{"compound": "Fe4MgO5", "space_group": "C2/m, No. 12", "method": "r²SCAN+U", "magnetic moment per atom [Bohr magnetons per atom]": 0.00}